Simulation summary

At the rev-vdW-DF2//r2SCAN+rVV10 level, acetylacetone (enol) adsorbed on α-cristobalite SiO2(101) with 4.9 Si-H per nm² (0.61 intact molecules per nm²) (remark: not checked against measurements; at best metastable, as a reacted form is lower in r2SCAN+rVV10) shows an Ead (negative values indicate attraction to the surface) of -0.37 eV.

According to r²SCAN, an O atom (bonded to 3 Ga; 3.61 Å from the defect) at interstitial H (charge -1; as a hydroxyl; nearest metals Ga at 2.4 Å, Ga at 2.5 Å, Ga at 2.8 Å, Ga at 3.0 Å and Ga at 3.2 Å) in amorphous GaZnO_x (Ga/Zn = 5/1) (remark: such values missed their lab check; a learned potential made the glass; metals trap two of the electrons; includes a lasting rearrangement of the glass) has a ¹⁷O C_Q of 5.18 MHz and an EFG tensor asymmetry of 0.47.